Computed values

We ran GGA-PBEsol on an atomically thin sheet of antimony tritelluride (in-plane εxx = εyy = -3%) and found that its computed energy gap is 0.82 eV.
We ran GLLB-SC on trigonal Se1 Te1 W1 in P3̄m1 (+2% equibiaxial strain in (0001)) and found that its computed energy gap is 0.81 eV.
In experiments on unstrained Al2O3 (hR10, R-3c), the band gap is 8.7 eV (ceramic, >99% purity). When rhombohedral aluminium oxide in R3̄ (+1% [0001] uniaxial strain) is calculated with HSE, the computed energy gap is 7.69 eV.
When AgMgAsS3 in Cc is calculated with GGA-PBE, the computed energy gap is 2.04 eV.
When tetragonal Mg1 O2 Sn1 in P4/nmm is calculated with rVV10, the computed energy gap is 1.76 eV.
When trigonal Ge2 Sc2 Te5 in P3̄m1 (pressure: 8 GPa) is calculated with GLLB-SC, the computed energy gap is 0.33 eV.
We ran r2SCAN0 on monoclinic ordered Sn₀.₅Si₀.₅O₂ in P2 (keeping the TiSiO₄ lattice) and found that its computed energy gap is 5.70 eV.
Experiment gives Si (Fd-3m) a band gap of 1.12 eV (adamantine, 300 K). We ran GGA-PBE on diamond cubic Si in Fd-3m and found that its computed energy gap is 0.61 eV.
We ran GGA-PBEsol on L12 PtNi₃ (keeping the PtCu₃ lattice) and found that its computed energy gap is 0.00 eV.
We ran HSEsol on cubic I3 Na1 Pb1 in Pm3̄m and found that its computed energy gap is 1.88 eV.
We ran r²SCAN on Ga4Cl7 in R-3m (at 2 GPa) and found that its computed energy gap is 3.35 eV.
When trigonal Cd1 S6 Zn5 in P3m1 (pressure: 1.5 GPa) is calculated with DFT-LDA, the computed energy gap is 1.43 eV.
When trigonal Cd6 S3 Se1 Te2 in P3m1 is calculated with WC, the computed energy gap is 0.00 eV.
We ran GGA-PBE on SnSi5Ge6 in Cm (-1.2% uniaxial strain along [100]) and found that its computed energy gap is 0.25 eV.
We ran HSE06@PBE on monoclinic strontium zinc tungstate (-1.5% [010] uniaxial strain) and found that its computed energy gap is 4.95 eV.
We ran AM05 on tetragonal Ag1 Pd3 in I4/mmm and found that its computed energy gap is 0.00 eV.